With r2SCAN meta-GGA, we obtain for an O atom (bonded to 2 In, 1 Ga and 1 Zn; 3.25 Å from the defect) at an O vacancy holding two H (charge 0; as two H on metals; the missing O was bonded to 1 In, 1 Ga and 1 Zn; nearest metals Zn at 2.6 Å, In at 2.6 Å, Ga at 2.7 Å, Zn at 2.9 Å and Zn at 3.2 Å) in low-density a-InGaZnO4 (ρ = 5.53 g/cm³) (remark: not checked against measurements; a learned potential made the glass; with the core hole its sign may differ) an initial-state ΔBE(O 1s) vs. the O mean in the defect-free film of 0.20 eV and an initial-state ΔBE(O 1s) vs. the same atom without the defect of -0.08 eV.
Calculations on an O atom (bonded to 1 In, 1 Ga and 1 Zn; 2.92 Å from the defect) at an O vacancy (charge +2; the missing O was bonded to 2 In, 1 Ga and 1 Zn; nearest metals Ga at 2.0 Å, In at 2.1 Å, In at 2.5 Å, Zn at 2.6 Å and Zn at 3.2 Å) in amorphous In-Ga-Zn oxide (In:Ga:Zn = 4:2:3) with r2SCAN meta-GGA (remark: not checked against measurements; a learned potential made the glass; without the cell's charged background, about 0.2 eV higher per unit of positive charge; with the core hole its sign may differ) yield an initial-state ΔBE(O 1s) vs. the O mean in the defect-free film of 0.02 eV and an initial-state ΔBE(O 1s) vs. the same atom without the defect of 0.32 eV.
Calculations on an O atom (bonded to 2 In and 2 Zn; 2.93 Å from the defect) at an O vacancy (charge 0; the missing O was bonded to 4 In; nearest metals In at 2.1 Å, In at 2.2 Å, In at 2.6 Å, In at 2.7 Å and Zn at 3.3 Å) in In-Zn-O in the amorphous phase (In:Zn at. ratio 5:1) with r2SCAN meta-GGA (remark: not checked against measurements; a learned potential made the glass; the structure isn't a minimum in HSE06; with the core hole its sign may differ) yield an initial-state ΔBE(O 1s) vs. the O mean in the defect-free film of 0.05 eV and an initial-state ΔBE(O 1s) vs. the same atom without the defect of -0.28 eV.
Calculations on an O atom (neighbours Zn at 1.96 Å (which has 4 O), Zn at 2.08 Å (4 O), In at 2.12 Å (6 O), In at 2.37 Å (5 O); 2.51 Å from the defect) at interstitial H (charge -1; as H on metal; nearest metals Zn at 1.7 Å, In at 1.9 Å, Zn at 2.6 Å, Zn at 2.8 Å and Zn at 3.2 Å) in In-Zn-O in the amorphous phase (In:Zn at. ratio 1:3) with r2SCAN meta-GGA (remark: not checked against measurements; a learned potential made the glass; usually not the lowest form at this charge; without the cell's charged background, about 0.2 eV higher per unit of positive charge; with the core hole its sign may differ) yield an initial-state ΔBE(O 1s) vs. the O mean in the defect-free film of -0.48 eV and an initial-state ΔBE(O 1s) vs. the same atom without the defect of -0.56 eV.
With r2SCAN meta-GGA, we obtain for an O atom (bonded to 4 Zn; 3.27 Å from the defect) (the lower in shift of 2 such) at an O vacancy (charge +2; the missing O was bonded to 4 Zn; nearest metals Zn at 1.9 Å, Zn at 2.3 Å, Zn at 2.3 Å, Zn at 2.6 Å and Zn at 3.1 Å) in In-Zn-O in the amorphous phase (In:Zn at. ratio 1:5) (remark: not checked against measurements; a learned potential made the glass; without the cell's charged background, about 0.2 eV higher per unit of positive charge; with the core hole its sign may differ) an initial-state ΔBE(O 1s) vs. the O mean in the defect-free film of -0.28 eV and an initial-state ΔBE(O 1s) vs. the same atom without the defect of -0.09 eV.
Calculations on an O atom (bonded to 1 In, 1 Ga and 2 Zn; 3.93 Å from the defect) at an O vacancy (charge +2; the missing O was bonded to 1 In, 2 Ga and 1 Zn; nearest metals Zn at 2.0 Å, In at 2.1 Å, Ga at 2.2 Å, Ga at 2.3 Å and In at 3.7 Å) in a-InGaZnO (In:Ga:Zn = 3:1:2) with r2SCAN meta-GGA (remark: not checked against measurements; a learned potential made the glass; includes a lasting rearrangement of the glass; without the cell's charged background, about 0.2 eV higher per unit of positive charge; with the core hole its sign may differ) yield an initial-state ΔBE(O 1s) vs. the O mean in the defect-free film of 0.71 eV and an initial-state ΔBE(O 1s) vs. the same atom without the defect of 0.59 eV.
Calculations on an O atom (bonded to 3 In; 3.39 Å from the defect) at an O vacancy (charge +2; the missing O was bonded to 3 In; nearest metals In at 2.1 Å, In at 2.2 Å, In at 2.3 Å, In at 3.2 Å and In at 3.3 Å) in a-InGaZnO (In:Ga:Zn = 3:1:1) with r2SCAN meta-GGA (remark: not checked against measurements; a learned potential made the glass; without the cell's charged background, about 0.2 eV higher per unit of positive charge; with the core hole its sign may differ) yield an initial-state ΔBE(O 1s) vs. the O mean in the defect-free film of -0.05 eV and an initial-state ΔBE(O 1s) vs. the same atom without the defect of 0.23 eV.
Calculations on an O atom (bonded to 2 In and 2 Zn; 3.25 Å from the defect) at an O vacancy holding one H (charge +1; as H on metal; the missing O was bonded to 1 Ga and 2 Zn; nearest metals Ga at 1.8 Å, Zn at 2.0 Å, Zn at 2.3 Å, Zn at 2.9 Å and Zn at 3.2 Å) in a-InGaZnO (In:Ga:Zn = 5:1:3) with r2SCAN meta-GGA (remark: not checked against measurements; a learned potential made the glass; without the cell's charged background, about 0.2 eV higher per unit of positive charge; with the core hole its sign may differ) yield an initial-state ΔBE(O 1s) vs. the O mean in the defect-free film of 0.56 eV and an initial-state ΔBE(O 1s) vs. the same atom without the defect of 0.31 eV.
Calculations on an O atom (bonded to 1 In and 2 Ga; 3.00 Å from the defect) at interstitial H (charge -1; as H on metal; nearest metals Ga at 1.5 Å, In at 3.0 Å, In at 3.0 Å, Ga at 3.1 Å and Ga at 3.2 Å) in amorphous In-Ga oxide (In:Ga = 1:2) with r2SCAN meta-GGA (remark: not checked against measurements; a learned potential made the glass; usually not the lowest form at this charge; without the cell's charged background, about 0.2 eV higher per unit of positive charge; with the core hole its sign may differ) yield an initial-state ΔBE(O 1s) vs. the O mean in the defect-free film of -0.19 eV and an initial-state ΔBE(O 1s) vs. the same atom without the defect of -0.21 eV.